| crystal | case | method | remark | result |
|---|---|---|---|---|
| Sb in place of one Al atom in the top plane of the Al/Ni-terminated NiAl(110) surface | - | RPBE on rescaled rev-vdW-DF2 geometries | the same calculation in rev-vdW-DF2 missed its lab check on pure metals | substitutional impurity formation energy (μ_Sb set by gaseous SbH3 minus 3/2 H2, μ_Al by bulk solid Al) -1.01 eV; impurity segregation energy, E(this site) − E(same site type 4.2 Å deep) -2.09 eV |
| P in place of one Mo atom 0.1 Å below the Mo/Si-terminated tetragonal MoSi2(110) surface | P relaxes off the site | BEEF-vdW on rescaled rev-vdW-DF2 geometries | the same calculation in rev-vdW-DF2 missed its lab check on pure metals; metastable, as the impurity lies lower away from the site | substitutional impurity formation energy (μ_P set by gaseous PH3 minus 3/2 H2, μ_Mo by bulk solid Mo) 1.02 eV; impurity segregation energy, E(this site) − E(same site type 4.6 Å deep) -3.55 eV |